a-InGaZnO4 (cooling rate 270 K/ps), O atom (bonded to 1 In, 1 Ga and 1 Zn; 3.48 Å from the defect) at an O vacancy holding one H (charge -1; as H on metal; the missing O was bonded to 2 In and 1 Ga; nearest metals Zn at 1.7 Å, In at 2.0 Å, In at 2.5 Å, Zn at 3.0 Å and Ga at 3.5 Å)
functional: r2SCAN meta-GGA
remark: such values missed their lab check; a learned potential made the glass; it may ionize in a larger cell; metals trap two of the electrons, and in HSE06 such forms are almost never as stable as charge +1; the sign means little, as η is near 1
C_Q(¹⁷O): 3.80 MHz
quadrupole asymmetry parameter η: 0.92

amorphous 2:2:1 indium-gallium-zinc oxide, O atom (bonded to 1 In, 2 Ga and 1 Zn; 2.87 Å from the defect) at interstitial H (charge -1; as a hydroxyl; nearest metals Zn at 2.3 Å, Zn at 2.4 Å, Ga at 2.7 Å, Zn at 2.7 Å and Ga at 2.7 Å)
functional: r2SCAN meta-GGA
remark: such values missed their lab check; a learned potential made the glass; the structure isn't a minimum in HSE06; metals trap two of the electrons, and in HSE06 such forms are almost never as stable as charge +1
C_Q(¹⁷O): 4.39 MHz
quadrupole asymmetry parameter η: 0.49

amorphous In2O3, O atom (bonded to 3 In; 3.96 Å from the defect) at interstitial H (charge -1; as a hydroxyl; nearest metals In at 2.3 Å, In at 2.6 Å, In at 2.7 Å, In at 2.8 Å and In at 3.0 Å)
functional: HSE06 on r2SCAN geometries
remark: such values missed their lab check; a learned potential made the glass; it may ionize in a larger cell; metals trap two of the electrons, and in HSE06 such forms are almost never as stable as charge +1; includes a lasting rearrangement of the glass
C_Q(¹⁷O): -3.47 MHz

amorphous indium-zinc oxide (1:1 In:Zn), O atom (neighbours Zn at 2.05 Å (which has 4 O), In at 2.13 Å (5 O), In at 2.13 Å (5 O), In at 2.14 Å (6 O); 2.67 Å from the defect) at an O vacancy (charge 0; the missing O was bonded to 3 In and 1 Zn; nearest metals Zn at 1.9 Å, In at 2.1 Å, In at 2.2 Å, In at 2.7 Å and Zn at 3.3 Å)
functional: HSE06 on r2SCAN geometries
remark: such values missed their lab check; a learned potential made the glass; the structure isn't a minimum in HSE06; it may ionize in a larger cell
C_Q(¹⁷O): -3.61 MHz
quadrupole asymmetry parameter η: 0.63

amorphous Ga2O3 (a-Ga2O3), O atom (bonded to 3 Ga; to 4 Ga without the defect; 1.96 Å from the defect) at an O vacancy (charge +2; the missing O was bonded to 3 Ga; nearest metals Ga at 1.9 Å, Ga at 2.1 Å, Ga at 2.3 Å, Ga at 3.0 Å and Ga at 3.1 Å)
functional: r2SCAN meta-GGA
remark: such values missed their lab check; a learned potential made the glass; includes a lasting rearrangement of the glass
C_Q(¹⁷O): 5.52 MHz
quadrupole asymmetry parameter η: 0.63

amorphous 2:1:1 indium-gallium-zinc oxide, O atom (bonded to 1 In, 2 Ga and 1 Zn at 1.87 to 2.32 Å), defect-free, quenched sample 7
functional: LAK on r2SCAN geometries
remark: such values missed their lab check; a learned potential made the glass
C_Q(¹⁷O): 2.75 MHz